| compound | symmetry | case | method | result | experiment |
|---|---|---|---|---|---|
| K₂EuGeSe₅ | P2₁/c | on the r2SCAN+rVV10 structure | r²SCANh | calculated minimum vertical gap between the valence and conduction bands 1.07 eV | band gap 1.84 eV (monoclinic) |
| B6O | R-3m | - | PBE+D3 | elastic tensor component C33 471 GPa; elastic tensor component C44 181 GPa; elastic tensor component C66 234 GPa | - |